## CoAg4Cu3 (space group P3m1), +1.5% biaxial strain in the (10-10) plane
DFT (r2SCAN) results
net magnetic moment: 0.24 μB/atom